{"compound": "In4Pd", "space_group": "No. 12", "method": "GGA-PBEsol", "formation energy [eV per atom]": -0.14}
{"compound": "InBPSb", "space_group": "P3m1", "method": "GGA-PBE", "formation energy [eV per atom]": 0.10}
{"compound": "NaHgP", "space_group": "P63mc", "method": "PET-OMAD-S (machine-learned potential)", "formation energy [eV per atom]": -0.19}
{"compound": "Na2Cl3", "space_group": "R-3c", "method": "PET-MAD-S 1.6 (machine-learned potential)", "formation energy [eV per atom]": -1.44}
{"compound": "Cd7S5Se2", "space_group": "No. 160", "method": "MACE-MPA-0 (machine-learned potential)", "formation energy [eV per atom]": -0.64}
{"compound": "PtCu5", "space_group": "C2/m", "method": "GGA-PBE", "formation energy [eV per atom]": -0.08}
{"compound": "CdCoO3", "space_group": "No. 123", "system": "initial symmetry P4/mmm", "method": "GGA-PBEsol", "formation energy [eV per atom]": -0.77}
{"compound": "BrCl2Rb3", "space_group": "No. 187", "method": "PET-MAD-S 1.6 (machine-learned potential)", "formation energy [eV per atom]": -2.16}
{"compound": "Cu5O4Tl3", "space_group": "No. 5", "method": "GGA-PBEsol", "formation energy [eV per atom]": -0.44}
{"compound": "B2NP", "space_group": "R3m", "method": "GGA-PBEsol", "remark": "doubtful: it includes the strain energy of another functional's geometry", "formation energy [eV per atom]": -0.46}
{"compound": "Pd4VSi", "space_group": "Pmmn", "method": "WC", "remark": "not the ground state; doubtful: it includes the strain energy of another functional's geometry", "formation energy [eV per atom]": -0.34}
{"compound": "Be2Cd4Se3Te3", "space_group": "No. 156", "method": "PET-OMAD-S (machine-learned potential)", "formation energy [eV per atom]": -0.40}
{"compound": "Fe5NiPt2", "space_group": "No. 65", "method": "WC", "remark": "doubtful: it includes the strain energy of another functional's geometry", "formation energy [eV per atom]": -0.10}
{"compound": "AuGaS2", "space_group": "No. 156", "method": "PET-MAD-S 1.6 (machine-learned potential)", "formation energy [eV per atom]": -0.32}
{"compound": "KYCr2O6", "space_group": "P-6m2", "method": "GGA-PBE", "formation energy [eV per atom]": -2.06}
{"compound": "orthorhombic LaO3Sc", "space_group": "No. 62", "method": "PW91", "formation energy [eV per atom]": -3.76}